Crystal  Symmetry  Case  Theory  Remark  Result
ordered Hf₀.₅Zr₀.₅O₂  Pc  Ta_Hf-Si_Hf pair, ordered alloy  r2SCAN  some electrons of Si_Hf–Ta_Hf(-2) may be the host's own; some electrons of Si_Hf(-2) may be the host's own  binding energy E_b (positive means attraction) for (Si_Hf–Ta_Hf)²⁻ from Si_Hf²⁻ + Ta_Hf⁰ 0.29 eV
ferroelectric orthorhombic HfO₂  -  Sr_Hf-Al_Hf pair  HSE06  the host may rearrange around Al_Hf–Sr_Hf(-1)  binding energy E_b (positive means attraction) for (Al_Hf–Sr_Hf)¹⁻ from Al_Hf¹⁻ + Sr_Hf⁰ 1.48 eV
β-Ga₂O₃  -  Li_Ga-Al_Ga pair  HSE06  -  binding energy E_b (positive means attraction) for Fermi level at the host's own trapped hole's level 0.06 eV; binding energy E_b (positive means attraction) for E_F at midgap 0.03 eV; binding energy E_b (positive means attraction) for E_F at the CBM 0.03 eV; binding energy E_b (positive means attraction) for neutral defects -0.01 eV
diamond cubic Si  -  Ga_Si-Al_Si pair  HSE06  -  binding energy E_b (positive means attraction) for E_F at the VBM 0.76 eV; binding energy E_b (positive means attraction) for E_F at midgap -0.29 eV; binding energy E_b (positive means attraction) for E_F at the CBM -0.67 eV; binding energy E_b (positive means attraction) for neutral defects 0.76 eV
wurtzite AlN  P63mc  interstitial H next to interstitial N  PBE0  -  binding energy E_b (positive means attraction) for (Hᵢ–Nᵢ)²⁺ from Hᵢ¹⁺ + Nᵢ¹⁺ -0.28 eV; binding energy E_b (positive means attraction) for (Hᵢ–Nᵢ)¹⁺ from Hᵢ¹⁺ + Nᵢ⁰ 1.54 eV; binding energy E_b (positive means attraction) for (Hᵢ–Nᵢ)⁰ from Hᵢ¹⁺ + Nᵢ¹⁻ 2.35 eV; binding energy E_b (positive means attraction) for (Hᵢ–Nᵢ)²⁻ from Hᵢ¹⁻ + Nᵢ¹⁻ -0.02 eV
h-BN  P63/mmc  Mg on B's site next to a vacancy of B  HSE06  Mg_B–v_B(-3) may not be converged; Mg_B–v_B can rearrange into a lower defect; v_B can rearrange into a lower defect  binding energy E_b (positive means attraction) for (Mg_B–V_B)³⁻ from Mg_B¹⁻ + V_B²⁻ 0.86 eV
α-quartz SiO2  P3221  F on O's site next to a vacancy of Si  r2SCAN  v_Si(-3) may not be converged  binding energy E_b (positive means attraction) for (F_O–V_Si)²⁻ from F_O¹⁺ + V_Si³⁻ 5.82 eV
CuAu-I ordered In₀.₅Ga₀.₅As  P4̄m2  V_Ga-Zn_Ga pair, ordered alloy  HSE06  Zn_Ga–v_Ga(-2) is lower with its parts further apart; the host may rearrange around Zn_Ga–v_Ga(-2); Zn_Ga–v_Ga can rearrange into a lower defect; v_Ga can rearrange into a lower defect  binding energy E_b (positive means attraction) for E_F at midgap -0.06 eV; binding energy E_b (positive means attraction) for E_F at the CBM -0.44 eV